At the vdW-DF3-opt2 level, the (10-10) Cu<sub>4</sub>Si<sub>2</sub>Ti<sub>3</sub> surface (P-62m, hexagonal) (thickness t = 15.7 Å) shows a DOS within ~0.2 eV of E<sub>F</sub> of 0.592 states/eV per atom.
According to r2SCAN, Mn<sub>2</sub>Pb<sub>3</sub>Sn (Fmm2, orthorhombic) (remark: doubtful: it includes the strain energy of another functional's geometry) has a mixing energy relative to MnSn<sub>2</sub> and MnPb<sub>2</sub> in the I4/mcm structure of 27.03 meV atom⁻¹.
According to HSE06, a (11-20) surface slab of C<sub>2</sub>Hf<sub>4</sub>InSb (slab thickness of about 8 Å, indexed in the ordered cell, Sb atoms nearest the surface replaced with P) has an electron work function of 3.66 eV.
At the LDA level, Ti5Si3 (P63/mcm) shows a DOS within ~0.4 eV of E<sub>F</sub> of 0.682 states/eV per atom.
At the r2SCAN level, Cs<sub>2</sub>F<sub>6</sub>RbTi (I4/m, tetragonal) shows an a-axis length of 6.538 Å and a cell length c of 9.358 Å.
At the LDA level, a sheet of TaSn2S6 (C2/m) (1 layer) (remark: doubtful: it includes the strain energy of another functional's geometry) shows a formation energy from the elements of -0.65 eV/atom.
According to HSE06, Cu<sub>2</sub>O<sub>5</sub>Y<sub>2</sub> (Pnma, orthorhombic) has a calculated max. energy gap near E<sub>F</sub> of 2.848 eV and a calculated occupied-unoccupied gap of 0.375 eV.
At the r2SCAN level, the (111) In<sub>2</sub>Pd surface (Fm-3m, cubic) (thickness t = 18.3 Å) shows a mean NN distance of 2.758 Å, an extent of the slab's atomic coordinates along the surface normal of 16.47 Å and a smallest interatomic separation of 2.748 Å.
According to r2SCAN, In<sub>3</sub>O<sub>8</sub>Sc<sub>4</sub>Tl (Pm, monoclinic) has a cell volume per atom of 17.2 Å^3/atom.
According to PBEsol, the (110) Co<sub>2</sub>NiY<sub>3</sub> surface (P4/mmm, tetragonal) (thickness t = 7.0 Å) has a DOS within ~0.2 eV of E<sub>F</sub> of 1.004 states/eV per atom, a spin polarization near the Fermi level of -36.17 % and a highest spin moment of any atom of 0.479 Bohr magnetons.
At the HSE06 level, the (110) GaHf<sub>3</sub>N surface (Cmcm, orthorhombic) (thickness t = 12.7 Å) shows a calculated VBM–CBM gap of 0.00 eV.
According to r2SCAN, bismuth at the cobalt position (BiCo) in double perovskite CoLa<sub>2</sub>O<sub>6</sub>Pt (on 1 of 4 sublattice sites) has a calculated max. energy gap near E<sub>F</sub> of 0.295 eV and a calculated occupied-unoccupied gap of 0.000 eV.
According to LDA, gallium at the magnesium position (GaMg) (site 2 of 5) in InMg<sub>14</sub>Sn (P4/mmm, tetragonal) (on 1 of 28 sublattice sites) has a DOS within ~0.4 eV of E<sub>F</sub> of 0.368 states/eV per atom.
According to HSE06, the (010) surface of La2ZnSi (P21/m) (10.3 Å film) has a calculated VBM–CBM gap of 0.00 eV.
According to PBEsol, γ-MoC (P-6m2) has an a-axis length of 2.891 Å and a cell length c of 2.806 Å. In experiments on MoC (P-6m2), a = 2.893 Å (simple hexagonal).
According to HSE06+D3(BJ), arsenic at the selenium position (AsSe) (site 6 of 7) in Hf<sub>4</sub>Se<sub>7</sub>Te (P3m1, trigonal) (on 1 of 21 sublattice sites) (remark: doubtful: it includes the strain energy of another functional's geometry) has a substitutional energy of 2.43 eV.